First-principles data

When BaSr3Mg8 (R3m) is calculated with r²SCAN, the mean atoms-in-molecules (AIM) basin volume for Ba is 33.7 Å³, the mean atoms-in-molecules (AIM) basin volume for Sr is 24.9 Å³ and the mean atoms-in-molecules (AIM) basin volume for Mg is 34.6 Å³.